We ran HSE03 on Ti2Rh2Co2ZnAl (space group P4mm) and found that its average DOS within approximately ±0.4 eV of the Fermi level is 0.266 states/eV per atom, its spin polarisation in the vicinity of the Fermi level is 43.24 % and its largest on-site spin moment is 1.454 μB.
We ran GGA-PBEsol on Fe₄O₅ (space group Cmcm, No. 63) (remark: not the ground state) and found that its average DOS within approximately ±0.4 eV of the Fermi level is 0.748 states/eV per atom, its spin polarisation in the vicinity of the Fermi level is -65.24 % and its largest on-site spin moment is 3.622 μB.
We ran OFR2 on Cr₂N (chromium heminitride) (space group Pbcn, No. 60) and found that its average DOS within approximately ±0.4 eV of the Fermi level is 1.136 states/eV per atom.
We ran DFT-LDA on B₄TaV₃ (space group P1̄, No. 2) and found that its average DOS within approximately ±0.4 eV of the Fermi level is 0.319 states/eV per atom.
We ran vdW-DF-cx on Fe₂O₉RuSr₃ (space group P4/mmm, No. 123) and found that its average DOS within approximately ±0.4 eV of the Fermi level is 0.412 states/eV per atom, its spin polarisation in the vicinity of the Fermi level is -14.48 % and its largest on-site spin moment is 2.830 μB.
When Pd₁₂Re (space group Im3̄, No. 204) is calculated with GGA-PBEsol, the average DOS within approximately ±0.4 eV of the Fermi level is 1.195 states/eV per atom, the Voigt–Reuss–Hill shear modulus is 59.48 GPa, the E_Hill is 161.9 GPa, the second-order elastic constant C11 is 285.8 GPa, the second-order elastic constant C12 is 148.8 GPa and the second-order elastic constant C44 is 54.14 GPa.
When Ga₂ScSe₆Y₃ (space group Cm, No. 8) is calculated with r²SCAN, the average DOS within approximately ±0.4 eV of the Fermi level is 0.466 states/eV per atom.
We ran HSE on Zr4C2NO (space group P-1) and found that its average DOS within approximately ±0.4 eV of the Fermi level is 0.228 states/eV per atom.